First-principles data

Q: What does r2SCAN give for Sn-119 Moessbauer spectrometry of TiTaSn (space group I4/mmm)?
A: The isomer shift at Sn nuclei (CaSnO3 or SnO2 standard) is 1.67 mm/s, the Sn quadrupole splitting is 0.40 mm/s, the EFG Vzz (Sn) is -4.84 ×10²¹ V/m² and the electric field gradient asymmetry η at the tin nucleus is 0.00.